{"compound": "Ga3AlP4", "space_group": "P-43m", "system": "As on Al's site, an ordered alloy", "method": "DD-RSH-CAM", "remark": "a charge may not be stable", "(0/-) CTL above the VBM [eV]": 2.29, "(0/-) CTL below the CBM [eV]": 0.09}
{"compound": "Ge", "system": "N_Ge–O_i complex, at the measured lattice, charge 0, C1 symmetry, local vibrational mode: the 2nd highest of 4", "method": "r2SCAN meta-GGA", "remark": "the cell may be too small", "harmonic vibrational frequency [cm-1]": 634, "harmonic wavenumber for a supercell of 64 lattice sites with single-k-point sampling [cm-1]": 621, "harmonic vibrational frequency with ¹⁸O substituted for ¹⁶O at the defect O atom [cm-1]": 633, "harmonic frequency ω with nitrogen-15 substituted for the defect's nitrogen-14 atom [cm-1]": 615}
{"compound": "shorted capacitor of polar (Pca21) Hf0.5Zr0.5O2 (001) on Ti-ended TiN(111) and under Mo(110)", "system": "8 cation planes thick, ordered alloy, rock-salt TiN and bcc Mo strained to fit the film, abrupt single-domain model, polarization counted from cubic fluorite, at the top electrode", "method": "PBEsol on r²SCAN+rVV10 geometries", "remark": "the same calculation in r2SCAN+rVV10 missed its lab check; includes any change in the interface's bonding", "n-type Schottky barrier for P away from the electrode relative to P toward it [eV]": -0.14}
{"compound": "Au atom dissolved interstitially in amorphous Si2N2O", "system": "charge q = -1, E_F − E_VBM = E_g/2, mean of the per-cell minimum-energy sites", "method": "HSE06 on r²SCAN geometries", "remark": "not checked against measurements; a learned potential made the glass", "formation energy with μ_Au set to the energy of an isolated Au atom [eV]": -0.82}
{"compound": "surface reaction IrF6(ads) + Zn(ads) → IrF5(ads) + ZnF(ads) on Ir(111) bearing 15.5 preadsorbed Zn per nm²", "system": "supercell area of 1.03 nm²", "method": "RPBE//rev-vdW-DF2", "remark": "the path may rise further; a lower minimum lies just before the saddle; only an estimate, as no saddle converged; further bonds break past the saddle; the top lies below the separated reactants or products", "activation energy relative to the separately adsorbed reactants [eV]": -0.18}
{"compound": "RuAl", "space_group": "Pm-3m", "system": "randomly placed Zr atoms on Al sites, 11.8 per 100 lattice sites, or 24% of the Al sites", "method": "DFT (PBEsol)", "N(E_F) [states/(eV atom)]": 0.78}
{"compound": "GaN", "system": "As_N–Fe_Ga complex, charge +1, spin 2, about C3v symmetry, nucleus: N with 4 Ga at 1.97 to 2.00 Å, 2.66 Å from the atom with the most spin", "method": "DD-PBE0 on HSE06 geometries", "remark": "may be spin-contaminated", "¹⁴N isotropic hyperfine coupling constant [MHz]": 0.90, "dipolar hyperfine coupling T of ¹⁴N (A∥ = A_iso + 2T) [MHz]": 0.40, "¹⁴N nuclear quadrupole coupling constant [MHz]": 0.28, "Voronoi spin population of the atom [electrons]": 0.019}
{"compound": "hydroxylated monoclinic ZrO2 (-111) with a bridging OH density of 4.5 nm⁻²", "system": "reaction O-Zr(OMe)3* + H2O → O-Zr(OH)(OMe)2* + MeOH (co-reactant's ligand exchange; following O-H* + Zr(OMe)4 → O-Zr(OMe)3* + MeOH; the grafted Zr is bonded to two O of the surface), cell area 1.33 nm²", "method": "transition-state theory on RPBE//r²SCAN+rVV10", "remark": "r2SCAN+rVV10 missed its lab check on barriers; a higher saddle may lie on the way; the barrier may be largely the molecule's release from another site", "log10 of the barrier-crossing rate in s⁻¹ per vacant site from the gas phase at 200 °C and 1 Torr": -1.6, "log10 of the barrier-crossing rate in s⁻¹ per vacant site from the gas phase at 300 °C and 1 Torr": -1.0, "log10 of the barrier-crossing rate in s⁻¹ per vacant site from the gas phase at 400 °C and 1 Torr": -0.5, "log10 of the rate constant (s⁻¹) for reaction from the adsorbed state at 100 °C": 2.9, "log10 of the rate constant (s⁻¹) for reaction from the adsorbed state at 200 °C": 5.0, "log10 of the rate constant (s⁻¹) for reaction from the adsorbed state at 300 °C": 6.3}
{"compound": "aqueous reaction of H2SO5 with GeH(GeH3)(OH)-GeH3 (a model cluster for germanium) that oxidizes the Ge–Ge bond", "system": "nonconcerted oxidation, 3 additional explicit H₂O, 1 M preformed etchant complex", "method": "LC-ωPBE-D3(BJ)/SMD//B3LYP-D4", "remark": "this method missed its lab check; B3LYP-D4 and ωB97M-V disagree, so the saddle may be misplaced; ωB97M-V's barriers for Ge and SiGe are far above those from measured etch rates", "activation free energy at 25 °C (largest rise from the reactants or any earlier minimum) [kJ mol⁻¹]": 124.7, "log10 k (Eyring, per bond, k in s⁻¹, 25 °C, 1 M preassociated etchant)": -9.1}
{"compound": "gaseous BCl3(OMe2)", "system": "name: trichloro(dimethyl ether)boron", "method": "G0W0@ωB97X-D3(BJ)//ωB97X-D3(BJ)", "binding energy of occupied level 1, counted from the highest, with levels of like energy grouped [eV]": 10.6, "binding energy of occupied level 2, counted from the highest, with levels of like energy grouped [eV]": 11.0, "binding energy of occupied level 3, counted from the highest, with levels of like energy grouped [eV]": 11.7, "binding energy of occupied level 4, counted from the highest, with levels of like energy grouped [eV]": 11.9, "binding energy of occupied level 5, counted from the highest, with levels of like energy grouped [eV]": 12.8, "binding energy of occupied level 6, counted from the highest, with levels of like energy grouped [eV]": 14.0}
{"compound": "the reaction SiH2Cl2* → SiH2Cl* + Cl* on Si-terminated PtSi(011) (axes b < a < c) precovered with 6.3 Cl per nm²", "system": "1.58 nm² cell", "method": "optB88-vdW//rev-vdW-DF2", "remark": "the same calculation in rev-vdW-DF2 missed its lab check on clean surfaces' barriers; the surface itself rearranges; the barrier may be too high, as the path starts above the reactants' lowest state; the layer rearranges into a higher form than its reference, and a lower one may exist", "reaction barrier measured from the adsorbed reactant [eV]": 2.34}
{"compound": "monoclinic HfO2", "space_group": "P21/c", "system": "Al on Hf's site next to S on O's site, charge 0, spin 1/2, on the O site with 3 Hf at a mean 2.08 Å, about C1 symmetry, nucleus: Hf with 7 O at 2.04 to 2.27 Å, 3.53 Å from the atom with the most spin", "method": "PBEsol on HSE06 geometries", "remark": "this charge is never the stable one", "Voronoi spin population of the atom [electrons]": 0.000}
{"compound": "surface step BHOC(CH3)(CHC(CH3)(O))* → BOC(CH3)(CHC(CH3)(O))* + H* on the Rh(100) surface", "method": "harmonic transition-state theory on r²SCAN+rVV10//rev-vdW-DF2", "remark": "the same calculation in rev-vdW-DF2 missed its lab check on barriers; a bond is so stretched that an adsorbate may be little more than its pieces", "log10 of the forward rate constant in s⁻¹ at 200 °C": 13.0, "log10 of the forward rate constant in s⁻¹ at 300 °C": 13.1, "log10 of the forward rate constant in s⁻¹ at 400 °C": 13.1}
{"compound": "InP", "space_group": "F-43m", "system": "ordered alloy with Mg on 1 of 8 In sites, neutral In7MgP8 cell of symmetry F-43m, in tension along [111], other stresses relaxed", "method": "r2SCAN meta-GGA", "strain energy at 15% tensile strain [meV atom⁻¹]": 149.2, "strain energy at 16.6% tensile strain [meV atom⁻¹]": 177.8, "strain energy at 17.5% tensile strain [meV atom⁻¹]": 195.2, "strain energy at 18.1% tensile strain [meV atom⁻¹]": 206.4, "strain energy at 18.8% tensile strain [meV atom⁻¹]": 217.1, "strain energy at 20% tensile strain [meV atom⁻¹]": 234.2}
{"compound": "N-doped 4H-SiC (P6₃mc, 0.781% of Si sites substituted, 3.8×10²⁰ cm⁻³)", "system": "neutral impurity under periodic boundary conditions, cubic-like (k) site surrounded by 4 C, site-symmetry group m (C_s), cell held at the undoped r2SCAN lattice, without spin-orbit coupling", "method": "r2SCAN meta-GGA", "remark": "not checked against measurements; another form is close in energy, and other methods may prefer it", "folding-corrected conduction band slope dE/dk relative to the undoped band's, at the energy one electron per dopant would fill up to": 0.95, "retained spectral weight (unfolded conduction band, at the level for 1 electron/dopant) [%]": 86, "projection of the conduction band onto N atoms at the Fermi energy for one electron per dopant atom [%]": 2.2, "host CB weight on the substitution site before doping (at E_F for one electron per dopant) [%]": 0.4}
{"compound": "interface model of orthorhombic HfO2(100) on a-Al2O3", "system": "O atom (bonded to 2 Al at 1.67 to 1.68 Å with an angle of 159°; 2.4 Å into the amorphous Al2O3 from the interface) in a stack", "method": "HSE06 ΔSCF", "remark": "atoms' shifts narrowly missed their lab check; one small model of the interface", "O 1s core-level shift with respect to the mean binding energy in the a-Al2O3 interior [eV]": -1.19}